Calculated properties

| formula | functional | remark | substitution energy (Ga taken from gaseous GaH3 minus 3/2 H2, Cu returned to solid Cu) [eV] | segregation energy (from the like site 3.7 Å deep, negative if this site is favored) [eV] |
|---|---|---|---|---|
| Ga in place of one Cu atom 2.5 Å below the Cu(110) surface | r2SCAN+rVV10 on rescaled rev-vdW-DF2 geometries | the same calculation in rev-vdW-DF2 missed its lab check on pure metals | -1.96 | -0.01 |